First-principles data

| Compound | Case | Theory | Remark | Surface energy [J/m²] |
|---|---|---|---|---|
| (211) surface of antipolar orthorhombic (Pbca) Hf0.5Zr0.5O2 | long axis a, with water at a chemical potential of -1.0 eV from a free molecule's energy at 0 K, lowest termination found | r²SCAN+rVV10 | this method missed its lab check | 1.18 |